First-principles data

AuAsTe [Pca2$_{1}$] / r2SCAN+rVV10 / monolayer electron affinity χ: 3.82 eV / geometric thickness of one layer (without vdW radii): 1.96 Å / interlayer spacing in the crystal: 4.15 Å / closest atomic contact between neighboring layers: 3.41 Å
NaBr·2H$_{2}$O [P2$_{1}$/c] / r2SCAN+rVV10 / monolayer electron affinity χ: 1.52 eV / geometric thickness of one layer (without vdW radii): 4.65 Å / interlayer spacing in the crystal: 5.92 Å / closest atomic contact between neighboring layers: 2.35 Å
NbOI$_{2}$ [C2] / r2SCAN+rVV10 / monolayer electron affinity χ: 4.38 eV / geometric thickness of one layer (without vdW radii): 4.60 Å / interlayer spacing in the crystal: 7.40 Å / closest atomic contact between neighboring layers: 4.00 Å
Fe$_{3}$Sb$_{2}$O$_{4}$Br$_{4}$ [Cmce] / r2SCAN+U+rVV10 / monolayer electron affinity χ: 3.86 eV / geometric thickness of one layer (without vdW radii): 4.08 Å / interlayer spacing in the crystal: 6.16 Å / closest atomic contact between neighboring layers: 3.56 Å
Bi$_{2}$CuF$_{12}$ [P$\bar{1}$] / r2SCAN+rVV10 / monolayer electron affinity χ: 8.17 eV / single-layer total magnetization: 1 μB per formula unit / geometric thickness of one layer (without vdW radii): 7.79 Å / interlayer spacing in the crystal: 8.26 Å / closest atomic contact between neighboring layers: 2.77 Å
BiTiAsO$_{5}$ [P$\bar{1}$] / r2SCAN+rVV10 / monolayer electron affinity χ: 3.07 eV / geometric thickness of one layer (without vdW radii): 4.76 Å / interlayer spacing in the crystal: 6.91 Å / closest atomic contact between neighboring layers: 2.89 Å
InSbTe$_{3}$ [Pnma] / r2SCAN+rVV10 / monolayer electron affinity χ: 4.22 eV / geometric thickness of one layer (without vdW radii): 5.74 Å / interlayer spacing in the crystal: 7.29 Å / closest atomic contact between neighboring layers: 3.78 Å
Pb$_{2}$SeBr$_{2}$ [R$\bar{3}$m] / r2SCAN+rVV10 / monolayer electron affinity χ: 4.66 eV / geometric thickness of one layer (without vdW radii): 6.97 Å / lattice strain on going from bulk to free-standing monolayer: -0.2 % / interlayer spacing in the crystal: 9.87 Å / closest atomic contact between neighboring layers: 3.86 Å
HfS$_{3}$ [P2$_{1}$/m] / r2SCAN+rVV10 / monolayer electron affinity χ: 4.78 eV / geometric thickness of one layer (without vdW radii): 5.87 Å / lattice strain on going from bulk to free-standing monolayer: 0.0 % / interlayer spacing in the crystal: 8.91 Å / closest atomic contact between neighboring layers: 3.63 Å
C$_{22}$H$_{24}$Eu$_{2}$O$_{16}$ [P$\bar{1}$] / r2SCAN+rVV10 / monolayer electron affinity χ: 5.97 eV / single-layer total magnetization: 6 μB per formula unit / geometric thickness of one layer (without vdW radii): 12.63 Å / interlayer spacing in the crystal: 9.27 Å / closest atomic contact between neighboring layers: 1.65 Å
Sb2Se2S [R-3m] / r2SCAN+rVV10 / monolayer electron affinity χ: 4.79 eV / geometric thickness of one layer (without vdW radii): 6.67 Å / lattice strain on going from bulk to free-standing monolayer: -0.3 % / interlayer spacing in the crystal: 9.52 Å / closest atomic contact between neighboring layers: 3.68 Å
Ti(H$_{2}$PO$_{4}$)(PO$_{4}$) [P2$_{1}$/c] / r2SCAN+rVV10 / monolayer electron affinity χ: 3.66 eV / geometric thickness of one layer (without vdW radii): 10.65 Å / interlayer spacing in the crystal: 9.19 Å / closest atomic contact between neighboring layers: 1.83 Å
PuOCl$_{2}$ [Immm] / r2SCAN+rVV10 / monolayer electron affinity χ: 5.89 eV / single-layer total magnetization: 4 μB per formula unit / geometric thickness of one layer (without vdW radii): 3.51 Å / interlayer spacing in the crystal: 5.38 Å / closest atomic contact between neighboring layers: 3.56 Å
Ca$_{2}$HgBr$_{6}$ [C2/m] / r2SCAN+rVV10 / monolayer electron affinity χ: 4.66 eV / geometric thickness of one layer (without vdW radii): 3.25 Å / lattice strain on going from bulk to free-standing monolayer: 0.0 % / interlayer spacing in the crystal: 6.30 Å / closest atomic contact between neighboring layers: 3.91 Å
Pb$_{3}$Bi$_{2}$Po$_{2}$S$_{4}$ [R$\bar{3}$m] / r2SCAN+rVV10 / monolayer electron affinity χ: 4.09 eV / geometric thickness of one layer (without vdW radii): 17.37 Å / lattice strain on going from bulk to free-standing monolayer: -0.2 % / interlayer spacing in the crystal: 20.47 Å / closest atomic contact between neighboring layers: 3.98 Å
C$_{12}$H$_{8}$N$_{4}$O$_{14}$Pr$_{2}$ [C2/c] / r2SCAN+rVV10 (remark: 4f levels left out) / monolayer electron affinity χ: 2.75 eV / geometric thickness of one layer (without vdW radii): 10.94 Å / interlayer spacing in the crystal: 10.30 Å / closest atomic contact between neighboring layers: 1.70 Å
BiAs2 [C2/m] / r2SCAN+rVV10 / monolayer electron affinity χ: 3.70 eV / geometric thickness of one layer (without vdW radii): 3.77 Å / interlayer spacing in the crystal: 5.62 Å / closest atomic contact between neighboring layers: 3.41 Å
InTaOBr$_{2}$Cl$_{2}$ [C2] / r2SCAN+rVV10 / monolayer electron affinity χ: 5.02 eV / geometric thickness of one layer (without vdW radii): 3.68 Å / interlayer spacing in the crystal: 5.99 Å / closest atomic contact between neighboring layers: 3.70 Å
KSnH [P21/m] / r2SCAN+rVV10 / monolayer electron affinity χ: 1.88 eV / geometric thickness of one layer (without vdW radii): 3.81 Å / interlayer spacing in the crystal: 6.56 Å / closest atomic contact between neighboring layers: 3.75 Å
Sb(TeO3)Cl [Pnma] / r2SCAN+rVV10 / monolayer electron affinity χ: 2.87 eV / geometric thickness of one layer (without vdW radii): 3.88 Å / interlayer spacing in the crystal: 5.58 Å / closest atomic contact between neighboring layers: 2.79 Å
Sn$_{2}$Sb$_{2}$Te$_{4}$S [P$\bar{3}$m1] / r2SCAN+rVV10 / monolayer electron affinity χ: 4.19 eV / geometric thickness of one layer (without vdW radii): 14.33 Å / lattice strain on going from bulk to free-standing monolayer: -0.3 % / interlayer spacing in the crystal: 17.28 Å / closest atomic contact between neighboring layers: 3.88 Å
SrRe$_{2}$O$_{8}$ [P$\bar{3}$m1] / r2SCAN+rVV10 / monolayer electron affinity χ: 4.24 eV / geometric thickness of one layer (without vdW radii): 7.13 Å / lattice strain on going from bulk to free-standing monolayer: -1.0 % / interlayer spacing in the crystal: 4.84 Å / closest atomic contact between neighboring layers: 3.08 Å
La$_{2}$NI$_{2}$Cl [C2/m] / r2SCAN+rVV10 / monolayer electron affinity χ: 4.00 eV / geometric thickness of one layer (without vdW radii): 6.72 Å / lattice strain on going from bulk to free-standing monolayer: -0.5 % / interlayer spacing in the crystal: 8.14 Å / closest atomic contact between neighboring layers: 3.72 Å
HgFe$_{2}$Br$_{6}$Cl$_{2}$ [P$\bar{3}$] / r2SCAN+U+rVV10 / monolayer electron affinity χ: 6.11 eV / geometric thickness of one layer (without vdW radii): 9.15 Å / lattice strain on going from bulk to free-standing monolayer: 0.0 % / interlayer spacing in the crystal: 9.27 Å / closest atomic contact between neighboring layers: 3.72 Å